First-principles data

crystal & space group & case & functional & computed minimum direct energy gap [eV] \\
\hline
CuAg3Zn2Si2S8 & P1 & -1% uniaxial strain along [010] & B1WC & 2.438 \\
lutetium(III) chloride & P6_3/m, no. 176 & fixed LuBr3 cell & HSE06+D3 & 5.637 \\
ordered Pb2SnS1.5Te1.5 & P3m1, no. 156 & - & HSEsol & 0.569 \\
Mg2Hg3ZnS6 & P3m1 & on the lattice of Cd2Hg3ZnS6 & TASK & 1.488 \\